With r2SCAN meta-GGA, we obtain for a Zn atom (bonded to 4 O; 2.19 Å from the defect) at interstitial H (charge -1; as a hydroxyl; nearest metals Zn at 2.2 Å, In at 2.6 Å, Ga at 2.6 Å, In at 2.7 Å and In at 2.8 Å) in amorphous InGaZnO$_{4}$ quenched at 3 K/ps (remark: not checked against measurements; a learned potential made the glass; metals trap two of the electrons, and in HSE06 such forms are almost never as stable as charge +1; includes a lasting rearrangement of the glass; without the cell's charged background, about 0.2 eV higher per unit of positive charge; with the core hole its sign may differ) a Zn 1s binding energy shift in the initial-state approximation, relative to the Zn mean in the pristine film of -0.24 eV and an initial-state Zn 1s core-level binding energy shift relative to the same atom in the defect-free structure of 0.39 eV.